First-principles data

Within RPBE on rescaled r2SCAN geometries, a free-standing 1.17 nm thick (112) film of Al3 Hf1 (space group I4/mmm) (Al3Ti-type (D0₂₂), slab of 5 atomic layers) is found to have a density of states at the Fermi level of 0.423 states/(eV atom). Within LDA on PBEsol geometries, randomly placed interstitial N atoms in Al3 Ru2 (space group I4/mmm) (defect-to-lattice-site ratio 6.0:100) is found to have a density of states at the Fermi level of 0.16 states/(eV atom). Within LDA on PBEsol geometries, randomly placed Si atoms on Cr sites in Cr3Si (space group Pm-3n) (6.2 per 100 lattice sites, or 8% of the Cr sites, begun with parallel moments) is found to have a density of states at the Fermi level of 0.73 states/(eV atom). Randomly placed Ru atoms on Al sites in ruthenium monoaluminide (space group Pm$\bar{3}$m) (defect concentration 12% on the Al sublattice, 6.1 per 100 sites overall, FM starting configuration) was studied in PBEsol, where its density of states at the Fermi level equals 0.75 states/(eV atom). Randomly placed Ru atoms on Al sites in Al (space group Fm-3m) (5.8 per 100 lattice sites) was studied in r2SCAN on PBEsol geometries, where its density of states at the Fermi level equals 0.36 states/(eV atom). A free-standing 0.45 nm diameter [111] nanowire of Al1 Os1 (space group Pm$\bar{3}$m) (6 atoms per unit cell, composition Al$_{3}$Os$_{3}$) was studied in RPBE on rescaled r2SCAN geometries, where its density of states at the Fermi level equals 0.736 states/(eV atom). A free-standing 2.95 nm thick (001) film of NbAs (space group I41md) (20 atomic layers, unlike faces with the top one Nb-terminated, with 8.3 N atoms/nm² adsorbed in an ordered layer on the top face) was studied in PBEsol + non-self-consistent spin-orbit coupling on rescaled r2SCAN geometries, where its density of states at the Fermi level (per atom of the conductor) equals 0.244 states/(eV atom). Within LDA on PBEsol geometries, antisite disorder in Al3 Pt2 (space group P$\bar{3}$m1) (chemical long-range order 0.00 on a scale from 0 for random to 1 for ordered) (remark: the lattice partly rebuilt itself on relaxing; a cell changed shape, which a film might not allow; not fully relaxed) is found to have a density of states at the Fermi level of 0.29 states/(eV atom) and an energy above the perfect crystal of 0.312 eV/atom. Within LDA on PBEsol geometries, antisite disorder in titanium trialuminide (space group I4/mmm) (D0₂₂, order parameter η = 0.75, η = 1 for full order and 0 for a random solution, moments initially aligned) (remark: relaxed without spin) is found to have a density of states at the Fermi level of 0.50 states/(eV atom) and an energy above the perfect crystal of 0.107 eV/atom. Within LDA on PBEsol geometries, amorphous Ta60Si15C25 (melt-quenched) (remark: some light atoms bonded to each other; a learned potential made the glass) is found to have a density of states at the Fermi level of 0.45 states/(eV atom). Antisite disorder in Al1 Zr3 (space group Pm$\bar{3}$m) (chemical long-range order 0.74 on a scale from 0 for random to 1 for ordered) was studied in r2SCAN on PBEsol geometries, where its density of states at the Fermi level equals 0.86 states/(eV atom) and its energy above the perfect crystal equals 0.072 eV/atom. Randomly placed Mg atoms on Al sites in scandium trialuminide (space group Pm$\bar{3}$m) (concentration 8% on the aluminum sublattice, 5.8 per 100 sites overall) was studied in r2SCAN on PBEsol geometries, where its density of states at the Fermi level equals 0.30 states/(eV atom).